Computed values

We ran r²SCAN+U+rVV10 on Rb$_{2}$LiMnBr$_{6}$ in P$\bar{3}$m1, no. 164 and found that its volume is 29.0 Å³ per atom.